DFT results

compound; case; theory; remark; thermochemical threshold E_th(0 K) [eV]
the gas-phase dissociative ionization e⁻ + Ta(tBu)F4 → Ta(tBu)F3 + F⁺ + 2 e⁻; -; r²SCAN-D4//ωB97X-D3(BJ); not checked against measurements; 23.69
the gas-phase dissociative electron attachment e⁻ + P(SiH3)2 → P(SiH3)⁻ + SiH3; -; PBE0-D3(BJ)//ωB97X-D3(BJ); not checked against measurements; 1.29
gas-phase ion-pair dissociation e⁻ + VI3 → VI2⁺ + I⁻ + e⁻; -; PBE0-D3(BJ)//ωB97X-D3(BJ); not checked against measurements; 7.66
gas-phase ion-pair formation e⁻ + MoCp(CO)2 → Mo(CO)2⁺ + Cp⁻ + e⁻; -; PBE0-D3(BJ)//ωB97X-D3(BJ); not checked against measurements; 9.66
gas-phase ion-pair dissociation e⁻ + WHCl2 → WCl2⁺ + H⁻ + e⁻; -; CCSD(T)//ωB97X-D3(BJ); not checked against measurements; 10.21
gas-phase ion-pair formation e⁻ + Ru(CO)4(CNMe) → Ru(CO)4⁺ + CNMe⁻ (as loosely held pieces) + e⁻; CNMe: methyl isocyanide; r²SCAN-D4//ωB97X-D3(BJ); not checked against measurements; 9.56
the gas-phase dissociative electron attachment e⁻ + GaMeEt → GaMe + C2H5⁻; -; r²SCAN-D4//ωB97X-D3(BJ); not checked against measurements; 1.64
dissociative electron capture by gaseous MgH2 to give MgH⁻ and atomic hydrogen; -; ωB97M-V//ωB97X-D3(BJ); not checked against measurements; 2.23